Computed values

bond scission step CF3C(O)CHC(CF3)O* → CF3C(O)CC(CF3)O* + H* on Rh(100), hfac: hexafluoroacetylacetonate
functional: RPBE//rev-vdW-DF2
activation barrier from the adsorbed reactant: 0.66 eV